First-principles data

Within r²SCAN, tetragonal Ti2NbSb [P4/mmm] is found to have a compression modulus of 136 GPa.